Simulation summary

When Lu-doped wurtzite Al0.75Sc0.25N with Lu on 12.5% of cation sites (relaxed lattice parameters and positions (zero stress), one Al30Sc12Lu6N48 SQS, no configurational averaging) is calculated with HSE06 (remark: the same calculation in r2SCAN+rVV10 missed its lab check), the thickness coupling coefficient kt² is 22.6 %. When the gas-phase dissociative ionization e⁻ + SiH2Et2 → SiHEt2⁺ + H + 2 e⁻ is calculated with B2GP-PLYP-D3(BJ)//ωB97X-D3(BJ) (remark: not checked against measurements), the 0 K thermochemical threshold energy is 10.38 eV. When the Langmuir–Hinshelwood reaction Si2H6* + Cl* → SiH3SiH2* + HCl* on the Si termination of IrSi(011) (axis convention b < a < c) is calculated with r²SCAN+rVV10//rev-vdW-DF2 (remark: the same calculation in rev-vdW-DF2 missed its lab check), the E_TS − E_IS, with the reactants adsorbed separately as the initial state is 1.25 eV. We ran PBEsol on the tetragonal P42/nmc phase of Hf0.5Zr0.5O2 with Gd (6.25% of cation sites) and Sc (6.25% of cation sites), charge-balanced by vacancies on 3.12% of the O sublattice (relaxed lattice parameters and positions (zero stress), one Hf14Zr14Gd2Sc2O62 SQS, no configurational averaging) (remark: not checked against measurements; the tetragonal cell is distorted, and is tetragonal only on average; 4f levels left out) and found that its computed band-gap energy (counting any defect levels) is 4.01 eV. When the gas-phase reaction HfCl3(NEt2) → HfHCl3 + EtN=CHMe is calculated with ωB97M-V//PBE0-D3(BJ) (remark: not checked against measurements), the ΔH(298 K) of reaction is 207.2 kJ mol⁻¹, the reaction Gibbs energy, Δ_rG, at T = 298 K and p = 1 bar is 154 kJ mol⁻¹, the reaction Gibbs energy, Δ_rG, at T = 500 K and p = 1 bar is 115 kJ mol⁻¹ and the reaction Gibbs energy, Δ_rG, at T = 700 K and p = 1 bar is 76 kJ mol⁻¹. When the gas-phase dissociative electron attachment e⁻ + SbMe2(iPr) → SbMe(iPr)⁻ + CH3 is calculated with PBE0-D3(BJ)//ωB97X-D3(BJ) (remark: not checked against measurements), the 0 K thermochemical threshold energy is 1.58 eV. When the titanium platinum silicide TiPtSi in Pnma, #62 (at the r2SCAN equilibrium geometry, lattice constants ordered b < a < c) is calculated with PBEsol + Boltzmann transport with a constant mean free path (remark: the same calculation in r2SCAN missed its lab check), the effective carrier density derived from the magnitude of the averaged Hall coefficient at 295 K is 0.155 ×10²² cm⁻³ and the carrier Hall mobility normalised to a mean free path of 1 nm at 295 K is 4.89 cm2/V·s. We ran ωB97M-V//ωB97X-D3(BJ) on the gas-phase dissociation SiF(NCO) → SiF + NCO (remark: not checked against measurements) and found that its BDE at 0 K is 4.97 eV.